Computed values

Cl-for-O substitution in amorphous In-Zn oxide with 1 In to every 2 Zn, E$_{F}$ = E$_{C}$, relative to ½Cl$_{2}$ and ½O$_{2}$, O site bonded in the pristine host to Zn at 1.92, 1.99 and 2.08 Å and In at 2.10 Å
functional: hybrid DFT (HSE06)
remark: a learned potential made the glass; not checked against measurements; one site in one model
formation energy at charge +1: 1.30 eV

C$_{2}$H$_{4}$⁺ formation by elimination of neutral Ni(CO) from gas-phase Ni(C$_{2}$H$_{4}$)(CO)⁺
functional: ωB97M-V//ωB97X-D3(BJ)
remark: not checked against measurements; unsure, as CCSD(T) disagrees; the double hybrid and the other functionals disagree
0 K dissociation energy: 5.07 eV